Formula; Functional; Adsorption zero-point energy difference, adsorbed minus free state [eV]; Total net Bader charge summed over the adsorbate atoms [e]; Work function shift on adsorption at 1 adsorbate per 1.47 nm² [eV]; Highest harmonic wavenumber of the adsorbate [cm⁻¹]
AlBr2I on Al-terminated ZrAl3(110) with the ZrAl₃-type (D0₂₃) structure; rev-vdW-DF2; 0; -1.26; 0.28; 322